DFT results

According to r²SCAN, Ca$_2$Pd$_6$P in No. 166 has a formation energy per atom of -0.80 eV/atom.

At the r²SCAN level, Zr$_2$Pd$_9$Zn in No. 123 shows a formation energy per atom of -0.70 eV/atom.

At the r²SCAN level, Fe$_2$MoSi in No. 123 shows a formation energy per atom of -0.06 eV/atom.

According to r²SCAN, Ni$_3$PdAl$_4$ in No. 123 has a formation energy per atom of -0.71 eV/atom.

At the r²SCAN level, LaHfNi$_2$ in No. 123 shows a formation energy per atom of -0.31 eV/atom.

At the r²SCAN+rVV10 level, C$_7$H$_6$N$_2$O$_5$ in No. 9 shows a formation energy per atom of -0.15 eV/atom.

According to r²SCAN, Tl$_3$AgMo$_2$O$_8$ in No. 164 has a formation energy per atom of -1.59 eV/atom.

At the r²SCAN level, PdZnInGa in No. 107 shows a formation energy per atom of -0.27 eV/atom.